{"formula": "Mo(110) surface with a 1/2 ML (2×1) oxygen overlayer in threefold sites", "case": "surface Mo atom (bonded to O, H and 10 Mo; 1.2 Å below the adsorbate-free surface's top heavy atom; one of 2 alike) beside reacted SiH2(NHtBu)2 (split into C8H21N2Si (on O) and H (on Mo)), coverage 0.55 per nm²", "xc": "r2SCAN ΔSCF on r2SCAN+rVV10 geometries", "remark": "its lab check passed, but had no case like this; other products may be lower", "Mo 3d5/2 core-level binding energy (CLBE, Fermi-level reference, aligned to one measured peak) [eV]": 227.99, "Mo 3d5/2 BE shift from the substrate signal [eV]": 0.10, "Mo 3d5/2 initial-state shift vs. the substrate line [eV]": 0.23, "Mo 3d5/2 final-state shift vs. the substrate line [eV]": -0.13}